Computed values

amorphous In2O3
functional: r²SCAN
remark: a learned potential made the glass
population of 3-fold O sites as a share of all O: 34 %
population of 4-fold O sites as a share of all O: 65 %
population of 5-fold O sites as a share of all O: 1 %

amorphous ternary In-Sc-O oxide, In:Sc = 5:1 by atom count
functional: r²SCAN
remark: a learned potential made the glass; not checked against measurements
population of 3-fold O sites as a share of all O: 24 %
population of 4-fold O sites as a share of all O: 74 %
population of 5-fold O sites as a share of all O: 2 %